Simulation summary

[MS-PBEl] InS (F-43m), at 1.5 GPa: N(E) within ~0.2 eV of EF = 0.575 states/eV per atom, Fermi-surface average of vF = 4.664 10⁵ m/s, enthalpy relative to the I4/mmm phase = 338.5 meV/atom